First-principles data

| Compound | System | Functional | Remark | min(apc, bpc, cpc) [angstrom] | Median of the three pseudocubic lattice parameters [angstrom] | Maximum pseudocubic lattice parameter [angstrom] |
|---|---|---|---|---|---|---|
| monoclinic (P21/c) HfO2 with Ce on 6.25% of the cation sites | clamped to the polar phase's (111) plane at +3% biaxial strain, in its own lowest orientation, one quasi-random Hf30Ce2O64 cell | GGA-PBEsol | not checked against measurements | 4.984 | 5.145 | 5.345 |
| P42/nmc tetragonal ZrO₂, Mn on 6.25% of cation sites, compensating O vacancies on 3.12% of O sites | fully relaxed Zr₃₀Mn₂O₆₂ supercell, one special quasi-random structure | DFT-LDA | not checked against measurements | 5.031 | 5.033 | 5.091 |